- chromium gallium carbide MAX phase, (11-20) slab, t_film = 5.7 Å: PET-MAD-S 1.6 (machine-learned potential) surface energy 2.56 J m-2
- Ni2GeSi (space group Pmn21), (100) surface, 6.7 Å film: PBEsol surface energy 1.91 J m-2
- NaLuO2 (space group I41/amd), (001) surface, 5.0 Å film: PBE surface energy 0.85 J m-2
- face-centered cubic technetium, (001) slab, t_film = 7.7 Å: PBE+rVV10L (remark: doubtful: it includes the strain energy of another functional's geometry) surface energy 3.41 J m-2
- Ge2SiN4 (space group P21/m), (010) slab, t_film = 6.1 Å: MACE-MPA-0 (machine-learned potential) surface energy 1.92 J m-2
- SnSiO4 (space group Cmmm), (010) surface, 6.4 Å film: PBE (remark: doubtful: it includes the strain energy of another functional's geometry) surface energy 0.80 J m-2
- L11 NiCu, (11-20) slab, t_film = 6.2 Å: BLYP (remark: doubtful: it includes the strain energy of another functional's geometry) surface energy 1.67 J m-2
- Mg2ZnO3 (space group C2/m), (001) surface, 11.3 Å film: rigid-ion Morse (force field) surface energy 1.58 J m-2
- ordered In0.2Ga0.4Al0.4Sb (space group Imm2), (100) slab, t_film = 6.7 Å: PBE surface energy 0.49 J m-2
- Ni3Fe (space group I4/mmm), (100) surface, 5.2 Å film: PET-OMat-S (machine-learned potential) surface energy 2.47 J m-2
- GaAlNAs (space group R3m), (11-20) surface, 7.1 Å film: PW91 (remark: doubtful: it includes the strain energy of another functional's geometry) surface energy 0.07 J m-2
- TaNbO5 (space group P21/m), (010) surface, 9.6 Å film: r²SCAN (remark: doubtful: it includes the strain energy of another functional's geometry) surface energy 0.82 J m-2